DFT (LDA) run on Sb6S4Se2Te3, neutral Sb-on-S antisite (site 3 of 4) in a sheet, 30-atom cell, from the pure elements (remark: doubtful: it includes the strain energy of another functional's geometry) finished: defect formation energy = 1.12 eV
EAM (force field) run on Cu₄AuPd₅ (Amm2) (remark: doubtful: it relaxed to a cell whose proportions differ from the given one's by over 8%) finished: shear modulus (Hill average) = 41.75 GPa, Young's modulus (Hill average) = 114.8 GPa, highest zone-centre vibration of the computed cell = 223.1 cm⁻¹, energy of mixing from Au3Cu2 and Pd3Cu2 in the I4/mmm structure = -3.964 meV/atom, Poisson's ratio (Hill average) = 0.375, longitudinal speed of sound in a polycrystal = 4.226 km/s
HSE03 run on Zn₄PtLa₅(1 1 0) surface (P4/mmm), 7.8 Å thick finished: density of states within about 0.2 eV of the Fermi level = 0.743 states/eV per atom
DFT-HSE06 run on Cu₂BaO₂ (I4₁/amd), Cu-site Rh (Rh_{Cu}), 1 out of 12 finished: computed gap between filled and empty levels = 1.485 eV, net spin moment of the cell = 2 μB, largest spin moment on one atom = 1.303 μB